Calculations on a Si dangling bond (backed by three O) with added H near the interface of SiO2 on Si(001) (model 4) (3.8 Å from interface 1 on the amorphous SiO2 side) with r²SCAN (remark: one site in one model; this method missed its lab check) yield a relaxed Si-H bond length, charge 0 of 1.461 Å, a harmonic wavenumber of the Si-H stretching vibration for charge state 0 of 2338 1/cm, a fundamental Si-H stretch frequency (anharmonic), charge state 0 of 2273 1/cm, a harmonic ν̃(Si–D) for defect charge 0 of 1682 1/cm and an anharmonic Si-D stretching frequency, charge state 0 of 1648 1/cm. Calculations on a C atom (in C13H17HfO; bonded to 3 C and Hf; one of 2 alike) of the adsorbed product of the step O-H* + Hf(MeCp)2Me(OMe) → O-Hf(MeCp)2(OMe)* + CH4 on hydroxylated monoclinic HfO2(-111) surface (2.3 terminal OH/nm², 2.3 bridging OH/nm²) (surface coverage 0.76 nm⁻²) with r2SCAN ΔSCF on r2SCAN+rVV10 geometries (remark: not checked against measurements; the product may have lower forms) yield a core-level C 1s binding-energy shift (relative to C bonded to 3 C and Hf in gaseous Hf(MeCp)2Me(OMe)) of -0.05 eV, an initial-state part of the C 1s shift (relative to C bonded to 3 C and Hf in gaseous Hf(MeCp)2Me(OMe)) of 0.86 eV and a final-state (screening) part of the C 1s shift (relative to C bonded to 3 C and Hf in gaseous Hf(MeCp)2Me(OMe)) of -0.91 eV. With rev-vdW-DF2 with HSE06 band edges, we obtain for Mo on Ge's site in α-GeTe [R3m] (with the pure elements as reservoirs) (remark: not checked against measurements) a defect formation energy at mid-gap of 1.80 eV and a preferred defect charge q with the electron chemical potential at mid-gap of 1 e. Calculations on OH(ads) on Cu(111) (slab cell with a surface area of 0.9 nm²) with r2SCAN+rVV10//rev-vdW-DF2 (remark: at best metastable in rev-vdW-DF2) yield an average formation energy per adsorbate at a coverage of 11.1 nm⁻², relative to gas-phase H2O and H2 of -0.10 eV.